DFT results

formula	space group	functional	result
Yb$_{2}$Te$_{4}$SO$_{14}$	P-1, no. 2	DFT-r2SCAN	S-site V$_{zz}$ -1.34 ×10²¹ V/m²; EFG asymmetry parameter η at the S site 0.46; absolute value of the nuclear quadrupole coupling constant of sulfur 2.25 MHz; position of the highest-frequency peak in the sulfur NQR spectrum 1.16 MHz
Cr$_{5}$Rh$_{6}$As	Immm, no. 71	DFT-r2SCAN	As-site V$_{zz}$ 1.86 ×10²¹ V/m²; EFG asymmetry parameter η at the As site 0.92; absolute value of the nuclear quadrupole coupling constant of arsenic 14.0 MHz; position of the highest-frequency peak in the arsenic NQR spectrum 7.90 MHz
Sr$_{2}$Ca$_{3}$Pd$_{2}$	C2/m, no. 12	DFT-r2SCAN	Sr-site V$_{zz}$ 3.52 ×10²¹ V/m²; EFG asymmetry parameter η at the Sr site 0.17; absolute value of the nuclear quadrupole coupling constant of strontium 26.0 MHz; position of the highest-frequency peak in the strontium NQR spectrum 4.32 MHz; Pd-site V$_{zz}$ 4.12 ×10²¹ V/m²; EFG asymmetry parameter η at the Pd site 0.27
ScZrZn3	Cmcm	DFT-r2SCAN	Sc-site V$_{zz}$ -1.54 ×10²¹ V/m²; EFG asymmetry parameter η at the Sc site 0.87; absolute value of the nuclear quadrupole coupling constant of scandium 8.21 MHz; position of the highest-frequency peak in the scandium NQR spectrum 1.62 MHz; Zr-site V$_{zz}$ -10.8 ×10²¹ V/m²; EFG asymmetry parameter η at the Zr site 0.10
IrCu2Zn8	Immm	DFT-r2SCAN	Cu-site V$_{zz}$ -1.57 ×10²¹ V/m²; EFG asymmetry parameter η at the Cu site 0.30; absolute value of the nuclear quadrupole coupling constant of copper 8.35 MHz; position of the highest-frequency peak in the copper NQR spectrum 4.24 MHz
InW$_{3}$Te$_{3}$	P6$_{3}$/m, no. 176	r2SCAN+rVV10	Te-site V$_{zz}$ 17.7 ×10²¹ V/m²; EFG asymmetry parameter η at the Te site 0.94
TiPd$_{4}$Zn$_{2}$Ga	P4/mmm, no. 123	DFT-r2SCAN	Ti-site V$_{zz}$ 1.64 ×10²¹ V/m²; EFG asymmetry parameter η at the Ti site 0.00; absolute value of the nuclear quadrupole coupling constant of titanium 9.78 MHz; position of the highest-frequency peak in the titanium NQR spectrum 2.10 MHz; Pd-site V$_{zz}$ 5.37 ×10²¹ V/m²; EFG asymmetry parameter η at the Pd site 0.11
Sr(VO)2(PO4)2·4H2O	Cc	r2SCAN+U	Sr-site V$_{zz}$ 2.36 ×10²¹ V/m²; EFG asymmetry parameter η at the Sr site 0.38; absolute value of the nuclear quadrupole coupling constant of strontium 17.4 MHz; position of the highest-frequency peak in the strontium NQR spectrum 2.86 MHz
Y$_{2}$ScInN	P4/mmm, no. 123	DFT-r2SCAN	Y-site V$_{zz}$ -13.4 ×10²¹ V/m²; EFG asymmetry parameter η at the Y site 0.01; Sc-site V$_{zz}$ -8.57 ×10²¹ V/m²; EFG asymmetry parameter η at the Sc site 0.00; absolute value of the nuclear quadrupole coupling constant of scandium 45.6 MHz; position of the highest-frequency peak in the scandium NQR spectrum 9.77 MHz
CaLaZnSi$_{3}$	Fmmm, no. 69	DFT-r2SCAN	Ca-site V$_{zz}$ 0.77 ×10²¹ V/m²; EFG asymmetry parameter η at the Ca site 0.14; absolute value of the nuclear quadrupole coupling constant of calcium 0.758 MHz; position of the highest-frequency peak in the calcium NQR spectrum 0.162 MHz; La-site V$_{zz}$ 1.77 ×10²¹ V/m²; EFG asymmetry parameter η at the La site 0.50
ordered YPt$_{2}$Ga$_{1.5}$Al$_{0.5}$	P-4m2, no. 115	DFT-r2SCAN	Y-site V$_{zz}$ 4.47 ×10²¹ V/m²; EFG asymmetry parameter η at the Y site 0.17; Al-site V$_{zz}$ -1.16 ×10²¹ V/m²; EFG asymmetry parameter η at the Al site 0.00; absolute value of the nuclear quadrupole coupling constant of aluminum 4.12 MHz; position of the highest-frequency peak in the aluminum NQR spectrum 1.24 MHz
Fe$_{10}$OF$_{19}$	P1, no. 1	r2SCAN+U	O-site V$_{zz}$ -3.62 ×10²¹ V/m²; EFG asymmetry parameter η at the O site 0.17; absolute value of the nuclear quadrupole coupling constant of oxygen 2.24 MHz; position of the highest-frequency peak in the oxygen NQR spectrum 0.668 MHz
Zr$_{3}$NiIr$_{2}$ZnIn$_{2}$	Amm2, no. 38	DFT-r2SCAN	Ni-site V$_{zz}$ 2.47 ×10²¹ V/m²; EFG asymmetry parameter η at the Ni site 0.52; absolute value of the nuclear quadrupole coupling constant of nickel 9.69 MHz; position of the highest-frequency peak in the nickel NQR spectrum 5.06 MHz; Zn-site V$_{zz}$ 0.93 ×10²¹ V/m²; EFG asymmetry parameter η at the Zn site 0.23
Nb$_{5}$Te	Cmmm, no. 65	DFT-r2SCAN	Te-site V$_{zz}$ -12.1 ×10²¹ V/m²; EFG asymmetry parameter η at the Te site 0.31
ZnScInS3	Cmcm	DFT-r2SCAN	Zn-site V$_{zz}$ -3.93 ×10²¹ V/m²; EFG asymmetry parameter η at the Zn site 0.17; absolute value of the nuclear quadrupole coupling constant of zinc 11.6 MHz; position of the highest-frequency peak in the zinc NQR spectrum 3.46 MHz; Sc-site V$_{zz}$ 2.39 ×10²¹ V/m²; EFG asymmetry parameter η at the Sc site 0.13
Fr$_{2}$KLaCl$_{6}$	Fm-3m, no. 225	r2SCAN+rVV10	Fr-site V$_{zz}$ 0.00 ×10²¹ V/m²; K-site V$_{zz}$ 0.00 ×10²¹ V/m²; La-site V$_{zz}$ 0.00 ×10²¹ V/m²; Cl-site V$_{zz}$ 0.41 ×10²¹ V/m²; EFG asymmetry parameter η at the Cl site 0.00; absolute value of the nuclear quadrupole coupling constant of chlorine 0.815 MHz